First-principles data

TaBe2 [Fd-3m], (311) surface / r²SCAN / specific surface energy: 2.78 J m⁻²
Cu3Ge2Ta2O12 [Pn-3], (110) surface / r²SCAN+U (remark: may be polar) / specific surface energy: 1.51 J m⁻²
Cd2Cu4MnTi6 [I4/mmm], (001) facet, ISPIN = 1 / r²SCAN / specific surface energy: 0.75 J m⁻²
AlRe3Sc2 [P63/mmc], (10-13) facet / r²SCAN / specific surface energy: 2.42 J m⁻²
Al3Ca [R-3m], (10-14) facet / r²SCAN / specific surface energy: 0.90 J m⁻²
CdPt2Ti [I4/mmm], (213) facet / r²SCAN / specific surface energy: 1.61 J m⁻²
CuScI4 [C2/m], (20-1) surface / r²SCAN+D4 / specific surface energy: 0.16 J m⁻²
Hf2InN [P63/mmc], (10-12) surface / r²SCAN / specific surface energy: 1.69 J m⁻²
La3Mg4Cd4Hf2Ta3O24 [P1], (011) surface / r²SCAN / specific surface energy: 1.31 J m⁻²
Lu2Si4CN6 [P21/c], (001) facet / r²SCAN / specific surface energy: 2.27 J m⁻²
CoFeHf [Imma], (001) facet / r²SCAN / specific surface energy: 2.60 J m⁻²
Rh6La7 [P63/m], (10-10) facet / r²SCAN / specific surface energy: 0.92 J m⁻²
Tl6Cd2Br3Cl7 [Cm], (11-1) surface / r²SCAN+rVV10 / specific surface energy: 0.28 J m⁻²
Cr3B2 [P4/mbm], (221) facet / r²SCAN / specific surface energy: 3.26 J m⁻²
In3KCl4 [R3m], (10-10) facet / r²SCAN+rVV10 / specific surface energy: 0.24 J m⁻²
TaGdCe2Rb8S12 [C2], (10-2) facet / r²SCAN+rVV10 / specific surface energy: 0.36 J m⁻²
Mg3N6Te2 [C2/m], (131) facet / r²SCAN+rVV10 / specific surface energy: 1.23 J m⁻²
SnInMgAs3 [Imm2], (112) facet / r²SCAN+rVV10 / specific surface energy: 0.77 J m⁻²
Zr8Hf7PbO32 [I-42m], (110) facet / r²SCAN / specific surface energy: 1.56 J m⁻²
GaPtSe [P21/c], (100) facet / r²SCAN / specific surface energy: 0.60 J m⁻²
AlSi2S [P-3m1], (01-11) facet / r²SCAN / specific surface energy: 1.13 J m⁻²
LiBeN [F-43m], (110) surface / r²SCAN / specific surface energy: 0.97 J m⁻²
Na3Ga3TeO14As2 [P321], (11-21) facet / GGA-PBEsol (remark: may be polar) / specific surface energy: 0.90 J m⁻²
half-Heusler SnGaLi [F-43m], (100) facet / r²SCAN / specific surface energy: 0.83 J m⁻²